* TaRe2 (P-3m1): GGA-PBEsol room-temperature resistivity 14 uOhm cm